Computed values

Task: estimate the RPBE result for a single Mo adatom on two layers of pseudomorphic Re on Ru(0001) (remark: not checked against measurements; the added element's arrangement is assumed).
Answer: hopping diffusion barrier E_hop along the lowest-barrier direction 0.344 eV

Q: What does r²SCAN+rVV10 give for one Ni adatom on pseudomorphic 2 ML Ni/Cu(111) (remark: not checked against measurements; the added element's arrangement is assumed)?
A: The hopping diffusion barrier E_hop along the lowest-barrier direction is 0.087 eV.